{"formula": "otherwise H-covered Si(111)", "case": "reaction SiH2Cl2(g) → SiHCl2* + H* (dissociative adsorption) at two neighbouring top atoms (bare Si and bare Si), 1.15 nm² cell", "xc": "r²SCAN+rVV10", "zero-point correction to the activation barrier (from the adsorbed state) [eV]": -0.06, "zero-point correction to the transition-state energy (relative to the separated reactants) [eV]": -0.06, "zero-point correction to the adsorption energy before reaction [eV]": 0.00, "zero-point correction to the reaction energy (from the separated reactants to the product) [eV]": 0.02}